Calculated properties

With rev-vdW-DF2, we obtain for an ordered monolayer of the amine C12H27N (R-NH2 → RNH2*, R = dodecyl) on clean (100) facet of MgO (3.25 molecules per nm², 2 per cell) a number of gauche bonds in the tails of 0 per cell, a mean number of bonds to the surface of 1 per molecule and a mean bond length from the molecule's N to the surface's Mg of 2.27 Å.
Calculations on the band of the bend of CH bonded to two C and Hf (the 2nd highest in wavenumber of 6 such; one mode per cell) at the reacting site before the step O-Hf(C5H5)(NMe2)(OH)* + H2O → O-Hf(C5H5)(OH)2* + HNMe2 (earlier: HfCp(NMe2)3 binds at O-H and loses NMe2 as HNMe2, then H2O replaces the grafted group's NMe2 with OH, releasing HNMe2) on α-cristobalite SiO2(101) with 4.9 single silanols per nm² (1.6 nm² cell) with rev-vdW-DF2 (remark: such values missed their lab check in r2SCAN+rVV10) yield a harmonic wavenumber of 1242 cm-1.
Calculations on an Al vacancy defect complexed with Ga replacing Al (VAl–GaAl) in theta-Al2O3 (charge -2, spin 1/2, on the Al site with 4 O at a mean 1.77 Å and the Al site with 4 O at a mean 1.77 Å, about C1 symmetry, nucleus: Al with 6 O at 1.84 to 2.05 Å, 1.89 Å from the atom with the most spin) with PBEsol on HSE06 geometries (remark: the isotropic part lacks core polarization) yield an isotropic ²⁷Al hyperfine coupling a of -23.0 MHz and an axial ²⁷Al hyperfine coupling b (A∥ = a + 2b) of 0.96 MHz.
With r²SCAN, we obtain for N replacing O (NO) in hexagonal La2O3 [P-3m1, trigonal] (charge -1, at a 4-fold site of O, C3v symmetry, local vibrational mode: the only one, 2-fold degenerate) (remark: its lab check passed, but had no case like this; may lie within the host's longitudinal optical band) a harmonic wavenumber of 559 cm-1.
Calculations on MgZnO2 (Pmc21) with Cl on 6.25% of the O sites (2.6×10²¹ cm⁻³) (ordered alloy, periodic array of neutral dopants, site beside 2 Mg and 2 Zn, at the undoped r2SCAN lattice, site symmetry m, no spin-orbit coupling) with TASK on r2SCAN geometries (remark: not checked against measurements; another form is close in energy, and other methods may prefer it) yield a number of free electrons per dopant of 1.
With ωB97M-V/SMD//B3LYP-D4, we obtain for oxidative attack of ClO⁻ on the Ge–H bond of the germanium model cluster GeH2(GeH3)-H in water (3 further explicit waters, etchant at 1 mol/L, one-step oxidation) (remark: this method missed its lab check) an electronic energy of the reactant complex relative to the separated reactants of -21.6 kJ/mol, an electronic energy of the transition state relative to the separated reactants (Ge-O forms, H-O forms, Ge-H breaks and O-Cl breaks) of 74.7 kJ/mol and an electronic energy of the product complex relative to the separated reactants of -388.7 kJ/mol.
Calculations on the reaction HfI2* + H* → HfI* + HI* on the Hf/N-terminated HfN(100) surface with rev-vdW-DF2 (remark: freeing the products takes more than this barrier; a reactant or product has no intact minimum) yield a Hf-I distance in the transition state (breaking bond) of 4.79 Å, a I-H distance in the transition state (forming bond) of 1.76 Å, a magnitude of the transition state's imaginary frequency (rigid slab) of 55 cm-1, a net Bader charge on the adsorbate in the transition state of -0.31 e and a zero-point correction to the forward barrier of -0.05 eV.
With B2GP-PLYP-D3(BJ)//ωB97X-D3(BJ), we obtain for the gas-phase dissociative ionization e⁻ + MgCp(iPr) → MgCp + iPr⁺ + 2 e⁻ (remark: not checked against measurements) a thermochemical threshold energy at 0 K of 9.50 eV.
Calculations on Zr replacing Al complexed with O replacing N (ZrAl–ON) in wurtzite AlN [P6_3mc, hexagonal] (charge 0, spin 1, about Cs symmetry, nucleus: Al with 3 N at 1.88 to 1.93 Å and 1 O at 1.97 Å, 2.76 Å from the atom with the most spin) with HSE (remark: the ground state is unsure; the isotropic part lacks core polarization) yield an isotropic ²⁷Al hyperfine coupling a of 25.6 MHz and an axial ²⁷Al hyperfine coupling b (A∥ = a + 2b) of 4.62 MHz.
With PBEsol ΔSCF on r2SCAN+rVV10 geometries, we obtain for an N atom (in NH2; bonded to 2 H, and to 2 Pd of the surface; one of 2 alike) of the adsorbed product of the step N2H4 → NH2* + NH2* (N2H4 dissociates at its N-N bond) on clean Pd(111) (coverage 0.95 per nm²) (remark: the product may have lower forms) a core-level N 1s binding energy (from the Fermi level, calibrated to one measured line) of 397.93 eV.
With G0W0@ωB97X-D3(BJ)//ωB97X-D3(BJ), we obtain for gaseous Ru(dmbd)(CO)2 (name: dicarbonyl(2,3-dimethylbutadiene)ruthenium) (remark: not checked against measurements) a binding energy of occupied level 19 (counted from the highest, with levels of like energy grouped) of 21.7 eV, a binding energy of occupied level 20 (counted from the highest, with levels of like energy grouped) of 22.9 eV, a binding energy of occupied level 21 (counted from the highest, with levels of like energy grouped) of 24.0 eV, a binding energy of occupied level 22 (counted from the highest, with levels of like energy grouped) of 26.2 eV and a binding energy of occupied level 23 (counted from the highest, with levels of like energy grouped) of 34.0 eV.
With r2SCAN with HSE06 band edges, we obtain for Au replacing Al (AuAl) in Al3InP4 [P-43m, cubic] (an ordered alloy, in the growth that favours it most, with chemical potentials relative to the elements of -0.06 eV for Au and -1.24 eV for Al) (remark: not checked against measurements) a formation energy with Fermi level at valence band top (charge +2) of 1.38 eV, a formation energy with Fermi level at valence band top (charge +1) of 1.46 eV, a formation energy with Fermi level at valence band top (charge 0) of 1.89 eV, a formation energy with Fermi level at valence band top (charge -1) of 2.92 eV, a formation energy with Fermi level at valence band top (charge -2) of 4.45 eV and a formation energy with Fermi level in mid gap of 1.71 eV.
Calculations on vacancy-assisted Cr migration in W [Pm-3n, cubic] (on W's site, paired with a vacancy of W) with RPBE on r2SCAN geometries (remark: not checked against measurements) yield a migration barrier (along [100]) of 2.62 eV, a upper bound on the migration barrier (in all three dimensions) of 2.70 eV, a top of the highest hop in which the guest moves (above the lowest guest-vacancy pair) of 2.56 eV and a solute-vacancy binding energy (positive if they attract) of -0.01 eV.
With r2SCAN+rVV10, we obtain for a shorted capacitor of wurtzite AlN (0001) between IrAl(110) electrodes (8 cation planes thick, CsCl-type IrAl strained to fit the film, abrupt single-domain model, polarized from bottom to top, with one N vacancy in the outermost layer at the bottom interface, one per 83 Å², neutral cell, planes counted from the interface that the polarization points away from) (remark: not checked against measurements; the electrode is strained by up to 5.8%; an electrode reconstructed) a density of states at the Fermi level in cation plane 7 of 0.0038 per eV per cation and a density of states at the Fermi level in cation plane 8 of 0.014 per eV per cation.
With r²SCAN, we obtain for an O atom (bonded to 4 Zn; 3.15 Å from the defect) at an O vacancy with one H 2.7 Å away (charge -1; as H on metal; the missing O was bonded to 1 In, 1 Ga and 1 Zn; the metals nearest to the vacant site are Ga at 1.6 Å, Zn at 1.7 Å, In at 2.3 Å, Zn at 3.2 Å and Zn at 3.7 Å) in amorphous multicomponent oxide with In, Ga and Zn cations in a mole ratio of 5:1:6 (remark: not checked against measurements; a learned potential made the glass; it may ionize in a larger cell; metals trap two of the electrons, and in HSE06 such forms are almost never as stable as charge +1; without the cell's charged background, about 0.2 eV higher per unit of positive charge; with the core hole its sign may differ) an initial-state O 1s binding-energy shift (relative to its element's mean in the defect-free film) of 0.27 eV and an initial-state O 1s binding-energy shift (relative to the same atom without the defect) of 0.04 eV.
Calculations on an O atom (bonded to 3 In and 1 Zn; 3.52 Å from the defect) at an O vacancy holding two H (charge +2; as one H on metal and a hydroxyl; the missing O was bonded to 1 In, 1 Ga and 2 Zn; nearest metals Zn at 2.0 Å, Zn at 2.0 Å, In at 2.2 Å, Ga at 2.4 Å and Zn at 3.4 Å) in amorphous In-Ga-Zn oxide (In:Ga:Zn = 1:1:2) with LAK on r2SCAN geometries (remark: such values missed their lab check; a learned potential made the glass) yield a quadrupole coupling C_Q of ¹⁷O of -1.70 MHz.
With r2SCAN-D4//ωB97X-D3(BJ), we obtain for gaseous MnCp(CO)(PH3) (name: carbonyl(cyclopentadienyl)(phosphine)manganese) (remark: not checked against measurements) an anion vertical detachment energy of 1.11 eV.
Calculations on Li on Be's site in wurtzite BeO [P63mc] (net spin 2 μB at charge +1 and 1 μB at charge 0) with DD-r2SCAN (remark: from an extrapolated curve; such values missed their lab check) yield a relaxation energy (charge +1, from the geometry of charge 0) of 1.43 eV and a Huang Rhys factor (charge +1, from the geometry of charge 0) of 15.
Calculations on an ordered monolayer of the amine C4H11N (R-NH2 → RNH2*, R = butyl) on bare WC(0001), ending in W (5.47 molecules per nm², 2 per cell) with optB88-vdW on rev-vdW-DF2 geometries (remark: not checked against measurements; noisy by about 0.05 eV) yield a work function of the uncoated surface of 5.08 eV.
Calculations on Be migration by the vacancy mechanism in Ni2Al3 [P-3m1] (on Ni's site, paired with a vacancy of Ni) with PBEsol on r2SCAN geometries (remark: not checked against measurements; the whole cell distorts, so it may depend on the cell's size; an upper bound; activation energies built on it missed their lab check) yield a migration barrier (within the (001) plane) of 2.52 eV, a upper bound on the migration barrier (in all three dimensions) of 2.71 eV and a top of the highest hop in which the guest moves (above the lowest guest-vacancy pair) of 2.22 eV.
Calculations on the band of the C-C stretch of CH3 bonded to C (mixed with the skeletal bend at C bonded to three C and Hf; 2 modes per cell) at the reacting site after the step Si-H* + Hf(MeCp)2Me(OMe) → Si-Hf(MeCp)2(OMe)* + CH4 on Si(100)-(2×1):H with one H bonded to each Si of every dimer (1.2 nm² cell) with rev-vdW-DF2 (remark: not checked against measurements; the product may have lower forms) yield an infrared intensity (per cell, field normal to the surface) of 0.2 km/mol.
Calculations on one Cl2 molecule in organosilicate glass (SiCOH) with CH3/Si = 1 (Si22C22O33H66 model) (at one cell's bottleneck, centred 1.33 Å from the nearest atom of the undisturbed glass, closest contact Cl to H 2.53 Å) with PBE0-D3(BJ) on r2SCAN+rVV10 geometries (remark: not checked against measurements; the glass is a bond-switching model; for the intact gas, which may also react with the glass; a lower path may be missing) yield a barrier to permeation (highest point of the easiest path through the glass, relative to the free gas) of 0.56 eV and a barrier to diffusion (highest point of the easiest path through the glass, relative to the lowest site) of 0.89 eV.
With HSE, we obtain for C replacing O (CO) in beta-Ga2O3 [C2/m, monoclinic] (charge -1, spin 1/2, on the O site with 3 Ga at a mean 1.87 Å, about Cs symmetry, nucleus: Ga with 6 O at 1.94 to 2.12 Å, 3.43 Å from the atom with the most spin) a quadrupole coupling eQVzz/h of ⁶⁹Ga of 13.6 MHz, a field-gradient asymmetry η of 0.48, a net spin on the atom (in its Voronoi cell) of 0.000 electrons and a net p spin on the atom (in its PAW sphere) of -0.001 electrons.
With LAK on r2SCAN geometries, we obtain for a Zn atom (bonded to 5 O; 3.29 Å from the defect) at an O vacancy holding two H (charge +2; as one H on metal and a hydroxyl; the missing O was bonded to 3 In and 1 Zn; nearest metals Zn at 1.9 Å, In at 2.1 Å, In at 2.2 Å, Ga at 3.7 Å and In at 3.8 Å) in amorphous multicomponent oxide with In, Ga and Zn cations in a mole ratio of 2:1:2 (remark: such values missed their lab check; a learned potential made the glass) a quadrupole coupling C_Q of ⁶⁷Zn of 12.1 MHz.